Simulation summary

r2SCAN meta-GGA gives MnNiZr (Amm2, orthorhombic) an E_form of -0.30 eV atom⁻¹.

r2SCAN+rVV10 gives C2HfO5 (C2/c, monoclinic) an E_form of -2.06 eV atom⁻¹.

HSE06 hybrid DFT predicts that Li2Pb2S3 (C2/m, monoclinic) has an E_form of -0.93 eV atom⁻¹.

r2SCAN meta-GGA gives LiTi2Fe2Rh4Sn3 (I4/mmm) an E_form of -0.52 eV atom⁻¹.